DFT results

Crystal & System & Functional & Remark & Result \\
\hline
aqueous species CH4N2S & singlet; ligand, in any protonation state: thiourea & B3LYP-D4/C-PCM with 12 explicit outer waters & a structure keeps a stray imaginary mode & mean number of hydrogen bonds donated to the outer waters 2; mean number of hydrogen bonds accepted from the outer waters 2.3 \\
gas-phase dissociation Hf(iPr)Cl3⁺ → HfCl3⁺ + iPr & - & ωB97M-V//ωB97X-D3(BJ) & not checked against measurements & dissociation energy at 0 K 2.24 eV \\
bare Rh(111) & Cl atom (in Cl3Ti; bonded to Ti, and to Rh of the surface; one of 2 alike) of the adsorbed product of the step TiCl4 → TiCl3* + Cl*, coverage 1.01 per nm² & r2SCAN ΔSCF on r2SCAN+rVV10 geometries & not checked against measurements; the product may have lower forms & core-level Cl 2p3/2 binding-energy shift (relative to Cl bonded to Ti in gaseous TiCl4, after adding the adsorbate-free surface's work function) -2.31 eV; initial-state part of the Cl 2p3/2 shift (relative to Cl bonded to Ti in gaseous TiCl4, after adding the adsorbate-free surface's work function) 0.20 eV; final-state (screening) part of the Cl 2p3/2 shift (relative to Cl bonded to Ti in gaseous TiCl4, after adding the adsorbate-free surface's work function) -2.51 eV \\
amorphous In-Ga-Zn oxide (In:Ga:Zn = 3:1:2) & Zn atom (neighbours O at 2.00, 2.01 and 2.02 Å; H at 1.66 Å; nearest metal Ga at 3.06 Å; 1.66 Å from the defect) at an O vacancy holding one H (charge +1; as H on metal; the missing O was bonded to 3 In and 1 Zn; nearest metals Zn at 1.8 Å, In at 2.1 Å, In at 2.5 Å, In at 2.6 Å and Zn at 3.6 Å) & r2SCAN & such values missed their lab check; a learned potential made the glass & quadrupole coupling C_Q of ⁶⁷Zn -7.1 MHz; field-gradient asymmetry η 0.49 \\